Calculated properties

At the DD-PBE0 on HSE06 geometries level, Y on Hf's site in HfO2 (space group Pca21) (charge 0, spin 1/2, about C1 symmetry, nucleus: Hf with 7 O at 2.09 to 2.21 Å, 2.13 Å from the atom with the most spin) (remark: a lower, rearranged state exists; the defect's images may have set the spin's place; the electron may be partly the host's own; the isotropic part lacks core polarization) shows an isotropic ¹⁷⁷Hf hyperfine coupling a of -15.8 MHz and an axial ¹⁷⁷Hf hyperfine coupling b (A∥ = a + 2b) of -0.51 MHz.
At the DD-PBE0 on HSE06 geometries level, the Ta–vacancy complex (TaHf–VO) in hafnium zirconate (HfZrO$_4$) (space group Pc) (polar orthorhombic phase, Hf and Zr in alternate (001) planes, charge 0, spin 1/2, on the O site with 2 Hf and 2 Zr at a mean 2.19 Å, about C1 symmetry, nucleus: Hf with 7 O at 2.04 to 2.25 Å, 3.51 Å from the atom with the most spin) (remark: hardly checked against measurements for such a metal; the isotropic part lacks core polarization) shows an isotropic ¹⁷⁷Hf hyperfine coupling a of 16.5 MHz and an axial ¹⁷⁷Hf hyperfine coupling b (A∥ = a + 2b) of 0.57 MHz.